Simulation summary

- LaMgAl₄ in F4̄3m: r²SCAN Fermi velocity (RMS average) 3.21 10⁵ m/s, ω_p (E ∥ a) 3.88 eV, intraband plasma frequency for b-axis polarisation 3.88 eV, Drude plasma frequency for E ∥ c 3.88 eV
- Co₆Al₁₉ in C2/m: r²SCAN Fermi velocity (RMS average) 3.59 10⁵ m/s, ω_p (E ∥ a) 1.98 eV, intraband plasma frequency for b-axis polarisation 3.28 eV, Drude plasma frequency for E ∥ c 2.18 eV
- HfCoAl₂ in Cmcm: r²SCAN Fermi velocity (RMS average) 4.47 10⁵ m/s, ω_p (E ∥ a) 4.77 eV, intraband plasma frequency for b-axis polarisation 3.93 eV, Drude plasma frequency for E ∥ c 2.77 eV
- Fe₂Ni₅Ga in Fmmm: r²SCAN Fermi velocity (RMS average) 4.59 10⁵ m/s, ω_p (E ∥ a) 5.43 eV, intraband plasma frequency for b-axis polarisation 5.74 eV, Drude plasma frequency for E ∥ c 4.87 eV
- LaLuIr₄ in F4̄3m: r²SCAN Fermi velocity (RMS average) 2.60 10⁵ m/s, ω_p (E ∥ a) 2.20 eV, intraband plasma frequency for b-axis polarisation 2.20 eV, Drude plasma frequency for E ∥ c 2.20 eV
- Tb₂Co₂Ni₁₅ in R3̄m: r²SCAN Fermi velocity (RMS average) 2.09 10⁵ m/s, ω_p (E ∥ a) 3.09 eV, intraband plasma frequency for b-axis polarisation 3.09 eV, Drude plasma frequency for E ∥ c 3.07 eV
- Rh₄GaSi₃ in R3: r²SCAN Fermi velocity (RMS average) 2.82 10⁵ m/s, ω_p (E ∥ a) 3.01 eV, intraband plasma frequency for b-axis polarisation 3.01 eV, Drude plasma frequency for E ∥ c 3.09 eV
- Fe₂MnAl in I4/mmm: r²SCAN Fermi velocity (RMS average) 1.91 10⁵ m/s, ω_p (E ∥ a) 2.62 eV, intraband plasma frequency for b-axis polarisation 2.62 eV, Drude plasma frequency for E ∥ c 1.63 eV
- PaFeAl in C2/m: r²SCAN Fermi velocity (RMS average) 2.58 10⁵ m/s, ω_p (E ∥ a) 2.26 eV, intraband plasma frequency for b-axis polarisation 2.15 eV, Drude plasma frequency for E ∥ c 2.16 eV
- U2ScNi9 in R3m: r²SCAN Fermi velocity (RMS average) 0.89 10⁵ m/s, ω_p (E ∥ a) 1.07 eV, intraband plasma frequency for b-axis polarisation 1.07 eV, Drude plasma frequency for E ∥ c 1.02 eV
- B2 ScIr in Pm3̄m: r²SCAN Fermi velocity (RMS average) 6.92 10⁵ m/s, ω_p (E ∥ a) 3.62 eV, intraband plasma frequency for b-axis polarisation 3.62 eV, Drude plasma frequency for E ∥ c 3.62 eV
- B2 ScRh in Pm-3m: r²SCAN Fermi velocity (RMS average) 6.99 10⁵ m/s, ω_p (E ∥ a) 4.55 eV, intraband plasma frequency for b-axis polarisation 4.55 eV, Drude plasma frequency for E ∥ c 4.55 eV
- Y₂Cu₃Si in Pmm2: r²SCAN Fermi velocity (RMS average) 5.26 10⁵ m/s, ω_p (E ∥ a) 5.67 eV, intraband plasma frequency for b-axis polarisation 4.03 eV, Drude plasma frequency for E ∥ c 4.45 eV
- ReMnIr₆ in P6̄m2: r²SCAN Fermi velocity (RMS average) 3.70 10⁵ m/s, ω_p (E ∥ a) 4.14 eV, intraband plasma frequency for b-axis polarisation 4.14 eV, Drude plasma frequency for E ∥ c 4.17 eV
- Zr₂CuAl₅ in I4/mmm: r²SCAN Fermi velocity (RMS average) 6.69 10⁵ m/s, ω_p (E ∥ a) 4.31 eV, intraband plasma frequency for b-axis polarisation 4.31 eV, Drude plasma frequency for E ∥ c 4.69 eV
- eta2-CuAl: r²SCAN Fermi velocity (RMS average) 11.04 10⁵ m/s, ω_p (E ∥ a) 6.51 eV, intraband plasma frequency for b-axis polarisation 7.15 eV, Drude plasma frequency for E ∥ c 7.06 eV
- Ni4Cu3Al in I4/mmm: r²SCAN Fermi velocity (RMS average) 3.97 10⁵ m/s, ω_p (E ∥ a) 4.39 eV, intraband plasma frequency for b-axis polarisation 4.39 eV, Drude plasma frequency for E ∥ c 4.50 eV
- Ca₂Rh₁₂Sn₇ in P6̄: r²SCAN Fermi velocity (RMS average) 1.90 10⁵ m/s, ω_p (E ∥ a) 1.63 eV, intraband plasma frequency for b-axis polarisation 1.63 eV, Drude plasma frequency for E ∥ c 2.04 eV
- TmCuAl in P6̄2m: r²SCAN Fermi velocity (RMS average) 4.60 10⁵ m/s
- Ti₃Rh₅ in Pbam: r²SCAN Fermi velocity (RMS average) 3.19 10⁵ m/s, ω_p (E ∥ a) 2.91 eV, intraband plasma frequency for b-axis polarisation 3.26 eV, Drude plasma frequency for E ∥ c 2.99 eV
- HfFeAl₅ in P4/mmm: r²SCAN Fermi velocity (RMS average) 4.31 10⁵ m/s, ω_p (E ∥ a) 3.89 eV, intraband plasma frequency for b-axis polarisation 3.89 eV, Drude plasma frequency for E ∥ c 3.05 eV
- CeCu₃Al₂ in Cmmm: r²SCAN Fermi velocity (RMS average) 3.68 10⁵ m/s, ω_p (E ∥ a) 3.76 eV, intraband plasma frequency for b-axis polarisation 3.47 eV, Drude plasma frequency for E ∥ c 3.82 eV
- Ir₄Al₃Si in I4/mmm: r²SCAN Fermi velocity (RMS average) 10.35 10⁵ m/s, ω_p (E ∥ a) 5.25 eV, intraband plasma frequency for b-axis polarisation 5.25 eV, Drude plasma frequency for E ∥ c 8.34 eV
- Ir₃Ge₂ in Cmcm: r²SCAN Fermi velocity (RMS average) 5.04 10⁵ m/s, ω_p (E ∥ a) 5.47 eV, intraband plasma frequency for b-axis polarisation 2.35 eV, Drude plasma frequency for E ∥ c 2.06 eV